Simulation summary

Within r2SCAN ΔSCF, a Zn atom (with a share of the trapped electrons; neighbours O at 1.96, 2.01 and 2.15 Å; nearest metal Ga at 2.70 Å; 2.2 Å from the defect) at interstitial H (charge -1; as a hydroxyl; nearest metals Zn at 2.2 Å, Zn at 2.4 Å, Zn at 2.5 Å, In at 3.0 Å and In at 3.1 Å) in a-InGaZnO (In:Ga:Zn = 3:2:1) (remark: not checked against measurements; a learned potential made the glass; the structure isn't a minimum in HSE06; it may ionize in a larger cell; metals trap two of the electrons, and in HSE06 such forms are almost never as stable as charge +1; without the cell's charged background, about 0.2 eV higher per unit of positive charge) is found to have a XPS chemical shift ΔE_b of the Zn 2p level relative to its mean in the defect-free film of 0.07 eV.
F on N's site next to Zn on Ga's site in wurtzite GaN (P63mc) (charge -1, atom: Zn with 3 N at 1.96 to 1.99 Å and 1 F at 2.08 Å, part of the defect) was studied in PBEsol ΔSCF on r2SCAN geometries (remark: such values missed their lab check, which had only other elements), where its Zn 2p core-level binding energy shift relative to substitutional Zn on the Ga site in charge state -1 equals 0.55 eV.
Within r2SCAN ΔSCF, a Zn atom (neighbours O at 2.00, 2.02 and 2.03 Å; H at 1.64 Å; nearest metal Zn at 2.86 Å; 1.64 Å from the defect) at interstitial H (charge -1; as H on metal; nearest metals Zn at 1.6 Å, Zn at 1.8 Å, Zn at 2.7 Å, Zn at 3.0 Å and Ga at 3.1 Å) in a-InGaZnO (In:Ga:Zn = 1:1:4) (remark: not checked against measurements; a learned potential made the glass; usually not the lowest form at this charge; without the cell's charged background, about 0.2 eV higher per unit of positive charge) is found to have a XPS chemical shift ΔE_b of the Zn 2p level relative to its mean in the defect-free film of -0.06 eV.
Within HSE06 ΔSCF on r2SCAN geometries, a Zn atom (neighbours O at 1.90, 1.97 and 1.99 Å; H at 1.66 Å; nearest metal Zn at 2.63 Å; 1.66 Å from the defect) at an O vacancy holding one H (charge +1; as H on metal; the missing O was bonded to 2 In and 2 Zn; nearest metals Zn at 1.8 Å, In at 2.2 Å, In at 2.2 Å, Zn at 2.9 Å and Zn at 3.5 Å) in a-InGaZnO (In:Ga:Zn = 5:1:3) (remark: not checked against measurements; a learned potential made the glass; without the cell's charged background, about 0.2 eV higher per unit of positive charge) is found to have a XPS chemical shift ΔE_b of the Zn 2p level relative to its mean in the defect-free film of 0.42 eV.
A Zn atom (neighbours O at 1.89, 1.90 and 1.91 Å; nearest metal Zn at 2.85 Å; 3.72 Å from the defect) at an O vacancy (charge +2; the missing O was bonded to 1 In and 3 Zn; nearest metals Zn at 1.7 Å, Zn at 1.9 Å, Zn at 2.5 Å, In at 2.7 Å and Zn at 3.3 Å) in amorphous In-Zn mixed oxide with a molar In-to-Zn ratio of 1:5 was studied in r2SCAN ΔSCF (remark: not checked against measurements; a learned potential made the glass; includes a lasting rearrangement of the glass; without the cell's charged background, about 0.2 eV higher per unit of positive charge), where its XPS chemical shift ΔE_b of the Zn 2p level relative to its mean in the defect-free film equals 0.85 eV.
A Zn atom (with a share of the trapped electrons; neighbours O at 1.94 and 1.98 Å; nearest metal Ga at 2.43 Å; 1.22 Å from the defect) at an O vacancy with one H 3.9 Å away (charge -1; as H on metal; the missing O was bonded to 2 Ga and 1 Zn; the metals nearest to the vacant site are Zn at 1.2 Å, Ga at 1.8 Å, Ga at 2.2 Å, Zn at 3.1 Å and Zn at 3.6 Å) in a-InGaZnO (In:Ga:Zn = 1:3:2) was studied in LAK ΔSCF on r2SCAN geometries (remark: not checked against measurements; a learned potential made the glass; metals trap two of the electrons, and in HSE06 such forms are almost never as stable as charge +1; includes a lasting rearrangement of the glass; without the cell's charged background, about 0.2 eV higher per unit of positive charge), where its XPS chemical shift ΔE_b of the Zn 2p level relative to its mean in the defect-free film equals 0.27 eV.
Zn substituting for Cu next to Na substituting for Cu in cuprite (Cu₂O) (charge -1, atom: Zn with 2 O at 2.05 Å and 4 Cu at 2.44 to 2.62 Å, part of the defect) was studied in HSE06 ΔSCF on r2SCAN geometries (remark: such values missed their lab check, which had only other elements), where its Zn 2p core-level binding energy shift relative to substitutional Zn on the Cu site in charge state +1 equals -2.87 eV.
A Zn atom (neighbours O at 2.02, 2.04, 2.14 and 2.38 Å; H at 1.65 Å; nearest metal Ga at 2.82 Å; 1.65 Å from the defect) at an O vacancy with one H 2.3 Å away (charge -1; as H on metal; the missing O was bonded to 2 In and 1 Ga; the metals nearest to the vacant site are Ga at 1.4 Å, In at 1.8 Å, In at 2.2 Å, Ga at 3.3 Å and Zn at 3.5 Å) in melt-quenched amorphous InGaZnO₄ (quench rate 3 K/ps) was studied in r2SCAN ΔSCF (remark: not checked against measurements; a learned potential made the glass; metals trap two of the electrons, and in HSE06 such forms are almost never as stable as charge +1; without the cell's charged background, about 0.2 eV higher per unit of positive charge), where its XPS chemical shift ΔE_b of the Zn 2p level relative to its mean in the defect-free film equals -0.02 eV.
A Zn atom (neighbours O at 1.92, 1.94, 1.96 and 2.09 Å; nearest metal Zn at 2.97 Å; 2.47 Å from the defect) at interstitial H (charge +1; as a hydroxyl; nearest metals Zn at 2.4 Å, Zn at 2.5 Å, Zn at 2.5 Å, In at 2.8 Å and Zn at 2.9 Å) in amorphous In-Zn oxide (In:Zn = 2:1) was studied in r2SCAN ΔSCF (remark: not checked against measurements; a learned potential made the glass; without the cell's charged background, about 0.2 eV higher per unit of positive charge), where its XPS chemical shift ΔE_b of the Zn 2p level relative to its mean in the defect-free film equals 0.25 eV.
Within r2SCAN ΔSCF, a metal with a share of the trapped electrons at an O vacancy (charge 0) in amorphous In-Ga-Zn oxide (In:Ga:Zn = 2:1:1) (remark: not checked against measurements; a learned potential made the glass; some sites may ionize in a larger cell) is found to have a Zn 2p binding energy minus its mean value in the defect-free film (averaged over 6 Zn sites) of 0.13 eV, a lowest Zn 2p binding energy shift among 6 Zn sites with respect to the Zn average in the defect-free film of -0.31 eV, a Zn 2p binding energy minus its mean over Zn atoms in the defect-free film, highest of 6 sites where the atom in question is Zn of 0.50 eV and a 1-standard-deviation spread of the Zn 2p XPS chemical shift over the 6 sites at which that atom is zinc of 0.33 eV.
A Zn atom (with a share of the trapped electrons; neighbours O at 1.97, 2.01 and 2.49 Å; nearest metal Ga at 2.58 Å; 1.67 Å from the defect) at an O vacancy with one H 2.2 Å away (charge -1; as H on metal; the missing O was bonded to 2 Ga and 1 Zn; the metals nearest to the vacant site are Ga at 1.6 Å, Zn at 1.7 Å, Ga at 2.7 Å, Zn at 3.1 Å and Zn at 3.2 Å) in amorphous In-Ga-Zn oxide (In:Ga:Zn = 1:1:2) was studied in LAK ΔSCF on r2SCAN geometries (remark: not checked against measurements; a learned potential made the glass; metals trap two of the electrons, and in HSE06 such forms are almost never as stable as charge +1; includes a lasting rearrangement of the glass; without the cell's charged background, about 0.2 eV higher per unit of positive charge), where its XPS chemical shift ΔE_b of the Zn 2p level relative to its mean in the defect-free film equals 0.06 eV.
A Zn atom (neighbours O at 1.92, 2.00 and 2.06 Å; H at 1.64 Å; nearest metal Zn at 2.98 Å; 1.64 Å from the defect) at an O vacancy holding one H (charge -1; as H on metal; the missing O was bonded to 2 In and 2 Zn; nearest metals In at 1.7 Å, In at 2.1 Å, Zn at 2.3 Å, Zn at 2.3 Å and In at 3.2 Å) in amorphous In-Ga-Zn oxide (In:Ga:Zn = 4:2:3) was studied in HSE06 ΔSCF on r2SCAN geometries (remark: not checked against measurements; a learned potential made the glass; metals trap two of the electrons, and in HSE06 such forms are almost never as stable as charge +1; without the cell's charged background, about 0.2 eV higher per unit of positive charge), where its XPS chemical shift ΔE_b of the Zn 2p level relative to its mean in the defect-free film equals -0.05 eV.
Within LAK ΔSCF on r2SCAN geometries, a Zn atom (neighbours O at 1.94, 1.95, 2.05 and 2.39 Å; H at 1.67 Å; nearest metal Zn at 2.93 Å; 1.67 Å from the defect) at interstitial H (charge -1; as H on metal; nearest metals Zn at 1.7 Å, Ga at 2.0 Å, In at 2.2 Å, In at 2.3 Å and Zn at 2.9 Å) in a-InGaZnO (In:Ga:Zn = 2:3:1) (remark: not checked against measurements; a learned potential made the glass; usually not the lowest form at this charge; without the cell's charged background, about 0.2 eV higher per unit of positive charge) is found to have a XPS chemical shift ΔE_b of the Zn 2p level relative to its mean in the defect-free film of -0.37 eV.
Within r2SCAN ΔSCF, a Zn atom (neighbours O at 1.91, 1.93, 1.93 and 2.04 Å; nearest metal In at 2.76 Å) in amorphous In-Zn mixed oxide with a molar In-to-Zn ratio of 5:1 (pristine, quenched model 4) (remark: not checked against measurements; a learned potential made the glass) is found to have a XPS chemical shift ΔE_b of the Zn 2p level relative to its mean in the defect-free film of -0.01 eV.
Within HSE06 ΔSCF, a Zn atom (bonded to 4 O at 1.96 to 2.02 Å; 2.5 Å from the defect's centre; 3.9 Å into the amorphous InGaZnO4 from the interface) at an O vacancy with added H (charge +3; 1.6 Å into the amorphous InGaZnO4 from the interface) in a stack of amorphous Al2O3 on amorphous InGaZnO4 (remark: atoms' shifts narrowly missed their lab check; one small model of the interface; includes a wider rearrangement of the stack; an unsure alignment; atoms move off their sites; the passivant doesn't stay bonded at the defect) is found to have a Zn 2p BE shift (reference: mean peak position inside the amorphous InGaZnO₄, defect absent) of 1.17 eV.
A Zn atom (with a share of the trapped electrons; neighbours O at 1.99, 1.99 and 2.00 Å; nearest metal Ga at 2.38 Å; 2.64 Å from the defect) at an O vacancy holding one H (charge -1; as H on metal; the missing O was bonded to 1 Ga and 3 Zn; nearest metals Ga at 1.7 Å, Zn at 1.8 Å, Zn at 2.3 Å, Zn at 2.6 Å and Zn at 3.1 Å) in amorphous Ga-Zn oxide (Ga:Zn = 1:5) was studied in r2SCAN ΔSCF (remark: not checked against measurements; a learned potential made the glass; it may ionize in a larger cell; metals trap two of the electrons, and in HSE06 such forms are almost never as stable as charge +1; without the cell's charged background, about 0.2 eV higher per unit of positive charge), where its XPS chemical shift ΔE_b of the Zn 2p level relative to its mean in the defect-free film equals -0.51 eV.
Within r2SCAN ΔSCF, the nearest metal to an H on metal at interstitial H (charge -1) in amorphous Ga-Zn mixed oxide with a molar Ga-to-Zn ratio of 2:1 (remark: not checked against measurements; a learned potential made the glass; without the cell's charged background, about 0.2 eV higher per unit of positive charge; some sites include a lasting rearrangement of the glass; most sites probably have a lower form) is found to have a lowest Zn 2p binding energy shift among 8 Zn sites with respect to the Zn average in the defect-free film of -0.33 eV and a Zn 2p binding energy minus its mean over Zn atoms in the defect-free film, highest of 8 sites where the atom in question is Zn of 0.75 eV.
A Zn atom (neighbours O at 1.96, 1.97, 2.02 and 2.06 Å; nearest metal Zn at 2.86 Å; 3.05 Å from the defect) at interstitial H (charge +1; as a hydroxyl; nearest metals Zn at 2.3 Å, Zn at 2.4 Å, Ga at 2.6 Å, Zn at 2.7 Å and Zn at 3.1 Å) in amorphous Ga-Zn mixed oxide with a molar Ga-to-Zn ratio of 1:2 was studied in r2SCAN ΔSCF (remark: not checked against measurements; a learned potential made the glass; includes a lasting rearrangement of the glass; without the cell's charged background, about 0.2 eV higher per unit of positive charge), where its XPS chemical shift ΔE_b of the Zn 2p level relative to its mean in the defect-free film equals 0.23 eV.
Within r2SCAN ΔSCF on HSE06 geometries, a Zn atom (bonded to 4 O at 1.94 to 2.09 Å; 4.7 Å from the defect's centre; 0.5 Å into the amorphous InGa3Zn2O8 from the interface) at an O vacancy with added H (charge +3; 4.2 Å into the amorphous InGa3Zn2O8 from the interface) in a stack of amorphous HfO₂ on an amorphous InGa₃Zn₂O₈ substrate (remark: atoms' shifts narrowly missed their lab check; one small model of the interface; includes a wider rearrangement of the stack; atoms move off their sites; the passivant doesn't stay bonded at the defect) is found to have a Zn 2p core-level shift (CLS) referenced to the same atom in the defect-free cell of 0.26 eV.
Within r2SCAN ΔSCF, a Zn atom (neighbours O at 1.91, 1.96, 2.01 and 2.01 Å; nearest metal In at 2.86 Å; 2.46 Å from the defect) at interstitial H (charge +1; as a hydroxyl; nearest metals Zn at 2.4 Å, Zn at 2.5 Å, Zn at 2.6 Å, In at 2.7 Å and Zn at 3.0 Å) in amorphous In-Zn mixed oxide with a molar In-to-Zn ratio of 1:2 (remark: not checked against measurements; a learned potential made the glass; without the cell's charged background, about 0.2 eV higher per unit of positive charge) is found to have a XPS chemical shift ΔE_b of the Zn 2p level relative to its mean in the defect-free film of 0.10 eV.
Within r2SCAN ΔSCF on HSE06 geometries, a Zn atom (bonded to 4 O at 1.89 to 1.98 Å; 3.9 Å from the defect's centre; 0.3 Å into the amorphous In3GaZn2O8 from the interface) at interstitial O (charge 0; 0.4 Å into the amorphous In3GaZn2O8 from the interface) in a stack of amorphous HfO₂ on an amorphous In₃GaZn₂O₈ substrate (remark: atoms' shifts narrowly missed their lab check; one small model of the interface) is found to have a Zn 2p core-level shift (CLS) referenced to the same atom in the defect-free cell of -0.07 eV.
A Zn atom (bonded to 4 O at 1.96 to 2.13 Å; 4.1 Å from the defect's centre; 1.3 Å into the amorphous Al2O3 from the interface) at C on O's site with added H (charge +7; 2.8 Å into the amorphous InGaZn4O7 from the interface) in a stack of amorphous Al2O3 on amorphous InGaZn4O7 was studied in HSE06 ΔSCF (remark: atoms' shifts narrowly missed their lab check; one small model of the interface; includes a wider rearrangement of the stack; an unsure alignment; atoms move off their sites), where its Zn 2p core-level shift (CLS) referenced to the same atom in the defect-free cell equals 2.02 eV.
A Zn atom (neighbours O at 1.95, 1.99 and 2.07 Å; H at 1.62 Å; nearest metal Zn at 2.74 Å; 1.62 Å from the defect) at an O vacancy with one H 3.2 Å away (charge -1; as H on metal; the missing O was bonded to 4 Zn; the metals nearest to the vacant site are Zn at 1.5 Å, Zn at 1.6 Å, Zn at 2.0 Å, Zn at 2.7 Å and Zn at 3.2 Å) in amorphous In-Zn mixed oxide with a molar In-to-Zn ratio of 1:3 was studied in LAK ΔSCF on r2SCAN geometries (remark: not checked against measurements; a learned potential made the glass; it may ionize in a larger cell; metals trap two of the electrons, and in HSE06 such forms are almost never as stable as charge +1; without the cell's charged background, about 0.2 eV higher per unit of positive charge), where its XPS chemical shift ΔE_b of the Zn 2p level relative to its mean in the defect-free film equals 0.18 eV.
A Zn atom (neighbours O at 1.91, 1.91 and 2.01 Å; H at 1.70 Å; nearest metal In at 2.97 Å; 1.7 Å from the defect) at interstitial H (charge -1; as H on metal; nearest metals Zn at 1.7 Å, In at 1.9 Å, In at 2.2 Å, In at 2.8 Å and In at 3.2 Å) in a-InGaZnO (In:Ga:Zn = 3:1:2) was studied in LAK ΔSCF on r2SCAN geometries (remark: not checked against measurements; a learned potential made the glass; usually not the lowest form at this charge; without the cell's charged background, about 0.2 eV higher per unit of positive charge), where its XPS chemical shift ΔE_b of the Zn 2p level relative to its mean in the defect-free film equals 0.19 eV.
A Zn atom (bonded to 4 O at 1.92 to 2.21 Å; 2.6 Å from the defect's centre; 6.2 Å into the amorphous InGaZnO4 from the interface) at an O vacancy with added F (charge +1; 6.4 Å into the amorphous InGaZnO4 from the interface) in a stack of amorphous SiO₂ on an amorphous InGaZnO₄ substrate was studied in HSE06 ΔSCF (remark: atoms' shifts narrowly missed their lab check; one small model of the interface), where its Zn 2p BE shift (reference: mean peak position inside the amorphous InGaZnO₄, defect absent) equals 0.17 eV.
A Zn atom (neighbours O at 1.95, 2.04, 2.08, 2.15 and 2.32 Å; nearest metal In at 3.05 Å) in a-InGaZnO (In:Ga:Zn = 2:1:2) (pristine, quenched model 7) was studied in r2SCAN ΔSCF (remark: not checked against measurements; a learned potential made the glass), where its XPS chemical shift ΔE_b of the Zn 2p level relative to its mean in the defect-free film equals -0.04 eV.
Within r2SCAN ΔSCF, a Zn atom (neighbours O at 1.85, 1.86, 2.13 and 2.15 Å; nearest metal Zn at 2.77 Å; 2.11 Å from the defect) at an O vacancy (charge +2; the missing O was bonded to 1 In and 2 Zn; nearest metals Zn at 2.0 Å, Zn at 2.1 Å, In at 2.2 Å, Zn at 3.4 Å and Zn at 3.6 Å) in amorphous In-Zn mixed oxide with a molar In-to-Zn ratio of 1:1 (remark: not checked against measurements; a learned potential made the glass; without the cell's charged background, about 0.2 eV higher per unit of positive charge) is found to have a XPS chemical shift ΔE_b of the Zn 2p level relative to its mean in the defect-free film of 0.26 eV.
Within PBEsol ΔSCF on r2SCAN geometries, a Se vacancy defect in ZnSe (charge 0, atom: Zn with 3 Se at 2.52 to 2.60 Å and 2 Zn at 2.92 to 2.93 Å, 1.9 Å from the defect) (remark: such values missed their lab check, which had only other elements) is found to have a Zn 2p core-level binding energy shift from the defect-free crystal of -0.02 eV.
Within HSE06 ΔSCF on r2SCAN geometries, Zn on Ga's site next to interstitial H in zinc-blende GaAs (F-43m) (charge 0, atom: Zn with 1 H at 1.87 Å and 3 As at 2.38 to 2.39 Å, part of the defect) (remark: such values missed their lab check, which had only other elements; one k-point can split like atoms by about 0.3 eV) is found to have a Zn 2p core-level binding energy shift relative to substitutional Zn on the Ga site in charge state -1 of 0.78 eV.
A Zn atom (with a share of the trapped electrons; neighbours O at 1.98 and 2.07 Å; nearest metal Ga at 2.47 Å; 1.25 Å from the defect) at an O vacancy (charge 0; the missing O was bonded to 2 Ga and 1 Zn; nearest metals Zn at 1.3 Å, Ga at 1.5 Å, Ga at 2.9 Å, Ga at 3.2 Å and Ga at 3.3 Å) in a-InGaZnO (In:Ga:Zn = 1:4:1) was studied in LAK ΔSCF on r2SCAN geometries (remark: not checked against measurements; a learned potential made the glass), where its XPS chemical shift ΔE_b of the Zn 2p level relative to its mean in the defect-free film equals 0.48 eV.
A Zn atom (bonded to 4 O at 1.92 to 2.07 Å; 3.6 Å from the defect's centre; 1.2 Å into the amorphous HfO2 from the interface) at an O vacancy (charge +2; 2.4 Å into the amorphous InGaZnO4 from the interface) in a stack of amorphous HfO₂ on an amorphous InGaZnO₄ substrate was studied in HSE06 ΔSCF (remark: atoms' shifts narrowly missed their lab check; one small model of the interface; includes a wider rearrangement of the stack; atoms move off their sites), where its Zn 2p core-level shift (CLS) referenced to the same atom in the defect-free cell equals 0.40 eV.
Within r2SCAN ΔSCF, a Zn atom (neighbours O at 1.93, 1.97, 2.23 and 2.35 Å; H at 1.66 Å; nearest metal Ga at 2.76 Å; 1.66 Å from the defect) at interstitial H (charge -1; as H on metal; nearest metals Zn at 1.7 Å, Ga at 1.8 Å, Zn at 2.6 Å, Ga at 2.7 Å and Zn at 2.7 Å) in amorphous Ga-Zn mixed oxide with a molar Ga-to-Zn ratio of 1:1 (remark: not checked against measurements; a learned potential made the glass; usually not the lowest form at this charge; without the cell's charged background, about 0.2 eV higher per unit of positive charge) is found to have a XPS chemical shift ΔE_b of the Zn 2p level relative to its mean in the defect-free film of -0.11 eV.